DFT results

* SiO₂ in Ima2, -0.75% uniaxial strain parallel to [100]: non-SCC DFTB (tight binding) strain energy Es 0.107 meV/atom, σ (uniaxial, tension positive) -0.254 GPa
* ordered GaP₀.₅As₀.₅ in Pmc2₁, +2.4% uniaxial strain parallel to [010]: DFT (PBE) strain energy Es 4.389 meV/atom, σ (uniaxial, tension positive) 2.776 GPa
* hexagonal WO3 in P6/mmm, +3% shear strain between [11-20] and [1-100]: PET-OMat-S (machine-learned potential) strain energy Es 6.097 meV/atom, τ_shear 4.142 GPa
* W₃Se₅S, 2D form, ε_biax = +2% in plane: DFT (PBE) strain energy Es 11.30 meV/atom, mean in-plane stress (σxx + σyy)/2 (negative in compression) 2.760 N/m
* 4H-Ge in P63/mmc, -1.5% biaxial strain in the (10-10) plane: PET-MAD-S 1.6 (machine-learned potential) strain energy Es 3.922 meV/atom, half-trace of the in-plane stress tensor (compression negative) -1.943 GPa
* ordered Sc₀.₇₅In₀.₂₅N in R3̄m, +1.5% uniaxial deformation along [11̄00], cell otherwise fixed: WC strain energy Es 3.254 meV/atom, σ (uniaxial, tension positive) 5.879 GPa
* rock salt TiN, biaxially strained by +3.6% in the (001) plane, cell otherwise fixed: SevenNet-l3i5 (machine-learned potential) strain energy Es 48.54 meV/atom, half-trace of the in-plane stress tensor (compression negative) 20.90 GPa
* anti-CdCl2-type Cs₂O in R3̄m, -3.6% isotropic strain within the (0001) plane: DFT (PBE) strain energy Es 8.501 meV/atom, half-trace of the in-plane stress tensor (compression negative) -1.069 GPa
* O3-NaCoO₂, -1.5% uniaxial strain parallel to [0001]: PET-MAD-S 1.6 (machine-learned potential) strain energy Es 1.371 meV/atom, σ (uniaxial, tension positive) -3.263 GPa
* ordered Ge₀.₇₅Si₀.₂₅ in P6̄m2, -2% uniaxial strain parallel to [0001]: PET-OMAD-S (machine-learned potential) strain energy Es 3.745 meV/atom, σ (uniaxial, tension positive) -2.795 GPa
* NaVS₂ in C2/m, +3% isotropic strain within the (001) plane: MACE-MPA-0 (machine-learned potential) strain energy Es 6.323 meV/atom, half-trace of the in-plane stress tensor (compression negative) 1.827 GPa
* Nb₅Cu₄Si₄ in I4/m, +0.5% isotropic strain within the (001) plane: MACE-MPA-0 (machine-learned potential) strain energy Es 0.647 meV/atom, half-trace of the in-plane stress tensor (compression negative) 1.425 GPa
* ordered Mg₀.₅Zn₀.₅O in Pmn2₁, -2% uniaxial strain parallel to [010]: MACE-MPA-0 (machine-learned potential) strain energy Es 1.876 meV/atom, σ (uniaxial, tension positive) -2.416 GPa
* Cu₂H₂OS in Pm, -0.8% isotropic strain within the (001) plane: optB88-vdW (remark: doubtful: it relaxed to a cell whose proportions differ from the given one's by over 8%) strain energy Es 0.330 meV/atom, half-trace of the in-plane stress tensor (compression negative) -0.355 GPa
* ordered Cd₀.₅Zn₀.₅Se in P4̄m2, biaxially strained by +3% in the (001) plane, cell otherwise fixed: MACE-MPA-0 (machine-learned potential) strain energy Es 14.03 meV/atom, half-trace of the in-plane stress tensor (compression negative) 2.635 GPa
* chalcopyrite MgSiN₂, -0.75% uniaxial strain parallel to [110]: PET-MAD-S 1.6 (machine-learned potential) strain energy Es 0.360 meV/atom, σ (uniaxial, tension positive) -1.485 GPa
* H₂TeO₄ in P2₁2₁2₁, -0.75% isotropic strain within the (001) plane: MACE-MPA-0+D3(BJ) (machine-learned potential) strain energy Es 0.173 meV/atom, half-trace of the in-plane stress tensor (compression negative) -0.319 GPa
* HfNb₃N₄ in P6̄m2, -2.25% isotropic strain within the (101̄0) plane: PET-OMAD-S (machine-learned potential) strain energy Es 18.11 meV/atom, half-trace of the in-plane stress tensor (compression negative) -12.42 GPa
* HfZr₂Ni₃ in Amm2, +1.2% uniaxial strain parallel to [100]: PET-OMat-S (machine-learned potential) strain energy Es 0.768 meV/atom, σ (uniaxial, tension positive) 1.250 GPa
* cubic SrTiO₃, +2% uniaxial strain parallel to [001]: vdW-DF strain energy Es 3.260 meV/atom, σ (uniaxial, tension positive) 4.384 GPa
* ordered Sc₀.₈In₀.₂N in C2/m, +2% isotropic strain within the (001) plane: SevenNet-l3i5 (machine-learned potential) strain energy Es 10.58 meV/atom, half-trace of the in-plane stress tensor (compression negative) 6.870 GPa
* Li2Sn2O5 in Ccc2, +0.5% uniaxial strain along [010]: MACE-MPA-0 (machine-learned potential) strain energy Es 0.075 meV/atom, σ (uniaxial, tension positive) 0.308 GPa
* Ba₂SnTiO₆ in P4/mmm, +3% isotropic strain within the (001) plane: PET-OMat-S (machine-learned potential) strain energy Es 20.36 meV/atom, half-trace of the in-plane stress tensor (compression negative) 7.403 GPa
* CaMgF4 in P4/mmm, +2% biaxial strain in the (100) plane: DFT (PBE) strain energy Es 3.605 meV/atom, half-trace of the in-plane stress tensor (compression negative) 2.701 GPa
* LiSr₄Mg in I422, -1.5% isotropic strain within the (100) plane: MACE-MPA-0 (machine-learned potential) strain energy Es 1.477 meV/atom, half-trace of the in-plane stress tensor (compression negative) -0.371 GPa
* In₂Ga₂SeTe₃ in Fmm2, -1.5% isotropic strain within the (001) plane: PET-OMAD-S+D3(BJ) (machine-learned potential) strain energy Es 3.262 meV/atom, half-trace of the in-plane stress tensor (compression negative) -1.390 GPa
* CoNiSb₆ in C2/m, +1% isotropic strain within the (001) plane: DFT (PBE) strain energy Es 2.150 meV/atom, half-trace of the in-plane stress tensor (compression negative) 1.420 GPa
* Ni₆MgAlC₂ in P4/mmm, +3% isotropic strain within the (001) plane: PET-OMAD-S (machine-learned potential) strain energy Es 21.59 meV/atom, half-trace of the in-plane stress tensor (compression negative) 10.34 GPa
* Au₄N₃Br₂Cl in C2, +1.5% uniaxial strain parallel to [100]: r2SCAN meta-GGA strain energy Es 0.699 meV/atom, σ (uniaxial, tension positive) 0.759 GPa
* cubic ZrN, +3% uniaxial strain parallel to [001]: PET-MAD-S 1.6 (machine-learned potential) strain energy Es 13.58 meV/atom, σ (uniaxial, tension positive) 11.42 GPa
* LiMnSeTe in Cm, -1.5% uniaxial strain parallel to [100]: DFT (PBEsol) (remark: doubtful) strain energy Es 0.734 meV/atom
* TiMoCo₄ in P6̄m2, applied [0001]–[11̄00] shear of +3.6%: SevenNet-l3i5 (machine-learned potential) strain energy Es 2.151 meV/atom, τ_shear 1.581 GPa